Computed values

Within PBE, LiCoO2 [P4/mmm] is found to have a mass density of 4.944 g/cm^3, a mean NN distance of 1.889 Å, an a-axis length of 2.950 Å, a unit-cell parameter c of 3.778 Å and a smallest separation between any cobalt atom and another atom of 1.889 Å. Experiment gives LiCoO2 (layered rhombohedral, R-3m) a density of 5.05 g/cm³. Within PBEsol, YAlN2 [P4/mmm] is found to have a mass density of 5.004 g/cm^3, a mean NN distance of 2.277 Å, an a-axis length of 3.239 Å, a unit-cell parameter c of 4.553 Å and a mean Al-site bond distance (CN = 6) of 2.286 Å. Au2GaBC2 [P-6m2] was studied in PBEsol, where its mass density equals 10.85 g/cm^3, its mean NN distance equals 2.118 Å, its a-axis length equals 3.054 Å, its unit-cell parameter c equals 9.444 Å and its mean Au-site bond distance (CN = 12) equals 2.941 Å. BaIn4Si3 [P4/mmm] was studied in PBE, where its mass density equals 5.352 g/cm^3, its mean NN distance equals 2.872 Å, its a-axis length equals 4.766 Å, its unit-cell parameter c equals 9.298 Å and its mean In-site bond distance (CN = 11) equals 3.296 Å. Within r2SCAN, CaZnNI [R3m] is found to have a mass density of 5.240 g/cm^3, a mean NN distance of 2.512 Å, an a-axis length of 3.639 Å, a unit-cell parameter c of 20.42 Å and a mean Ca-site bond distance (CN = 3) of 2.468 Å. Within PBEsol, ScVZn2 [P4/mmm] (collinear AFM, moments changing sign from one (110) plane to the next) is found to have a mass density of 6.015 g/cm^3 and a mean NN distance of 2.692 Å. ordered Cd0.2Hg0.8Se0.2Te0.8 [R-3m] was studied in r2SCAN, where its mass density equals 9.133 g/cm^3, its mean NN distance equals 2.986 Å, its a-axis length equals 4.246 Å, its unit-cell parameter c equals 52.54 Å and its mean Hg-site bond distance (CN = 6) equals 3.013 Å. Within PBEsol, hexagonal close-packed sodium is found to have a mass density of 1.050 g/cm^3 and an a-axis length of 3.711 Å. When it is measured, the density is 1.009 g/cm³ (hcp, 5 K, X-ray) and a = 3.767, c = 6.154 Å (α, hP2, below 36 K).